Compound, Symmetry, Theory, Enthalpy of formation [eV per atom]
Au2Se, P4/nmm, r2SCAN+rVV10, 0.05
Ca₂OClF, "C2/m, no. 12", DFT-r2SCAN, -3.33
CoCr₃Hf₂, "C2/m, no. 12", DFT-r2SCAN, -0.01
Sc₃YSe₄, "Cmmm, no. 65", DFT-r2SCAN, -1.84
K₅CsF₆, "C2/m, no. 12", DFT-r2SCAN, -2.90
Ag₂Mg₉Sr, "I4₁/amd, no. 141", DFT-r2SCAN, -0.12
Nd2SiO4Se, Pbcm, DFT-r2SCAN, -3.28
Ga₄Ir₃Ru, "Pmmm, no. 47", DFT-r2SCAN, -0.47
Ca3CoRhO6, C2/c, r2SCAN+U, -2.33
AuAg₂, "C2/m, no. 12", DFT-r2SCAN, -0.05
Ga₄PdSc, "Cmcm, no. 63", DFT-r2SCAN, -0.52
V₂PbSr₂O₈, "R3m, no. 160", DFT-r2SCAN, -2.77
ScMg2Rh4In, P4/mmm, DFT-r2SCAN, -0.73
BiScS3, P21/m, r2SCAN+rVV10, -1.28
Ta₂InTe₄, "Imm2, no. 44", r2SCAN+rVV10, -0.33
AuPd₂Mg₆, "P4₂/mnm, no. 136", DFT-r2SCAN, -0.48
KRbSiTeS₂, "C2/m, no. 12", r2SCAN+rVV10, -1.12
NbPa₃Na₄N₈, "R-3m, no. 166", DFT-r2SCAN, -1.28
CaAgF3, Cmmm, DFT-r2SCAN, -2.89
Pu₃PbTl₂O₁₂, "C2, no. 5", DFT-r2SCAN, -2.06
TiFe₂Li₂O₅, "P1, no. 1", r2SCAN+U, -2.26
RbCs₃Te₂O₈, "P-3m1, no. 164", DFT-r2SCAN, -1.53
InAuS₂, "Pccm, no. 49", r2SCAN+rVV10, -0.47
Ba3Au2Zn2As4, P-3m1, r2SCAN+rVV10, -0.93
Ni₈CoY₃, "R-3m, no. 166", DFT-r2SCAN, -0.30
PdIrLaGe₂, "P4/nmm, no. 129", DFT-r2SCAN, -0.89
Ti₂NpLiO₈, "C2/m, no. 12", DFT-r2SCAN, -2.89
Mg₂Sc₆CS, "Fm-3m, no. 225", DFT-r2SCAN, -0.64
IrRuMnHf, "F-43m, no. 216", DFT-r2SCAN, -0.64
Zn₂Sr₃, "Immm, no. 71", DFT-r2SCAN, -0.11
FeCrZr, "Amm2, no. 38", DFT-r2SCAN, 0.02
AgGd₃GeS₇, "P6₃, no. 173", DFT-r2SCAN, -1.61